DFT results

We ran DFT-r2SCAN on tetragonal Cu1 Mn1 Sb1 [No. 119] and found that its net magnetic moment is 0.0 μB per atom.

When monoclinic Al6 S7 [No. 11] is calculated with MACE-MPA-0 (machine-learned potential), the volume is 19 Å³ per atom.

We ran DFT-r2SCAN on monoclinic C1 Ge8 Si7 [No. 8] (uniaxial [001] strain of -2.4%) and found that its density of states within about 0.4 eV of the Fermi level is 0.069 states/eV per atom.

When LaYAl2O6 [R32] is calculated with DFT-PBEsol (remark: doubtful: it includes the strain energy of another functional's geometry), the formation energy is -3.3 eV per atom.

When rhombohedral Cu1 Fe1 Hf2 O6 [No. 146] is calculated with LDA+U, the net magnetic moment is 0.5 μB per atom.

When orthorhombic Co2 Ge1 Sr2 [No. 43] is calculated with DFT-PBE, the lattice constant a is 9.678 Å, the lattice constant b is 15.29 Å and the lattice constant c is 5.953 Å.

When monoclinic ordered In0.25Ga0.25Al0.5N [No. 6] is calculated with HSE06@PBE, the calculated band gap is 2.7 eV.

We ran PBE+D3(BJ) on rock-salt rubidium fluoride (remark: doubtful: it includes the strain energy of another functional's geometry) and found that its energy relative to the Pm-3m structure is -77.42 meV/atom.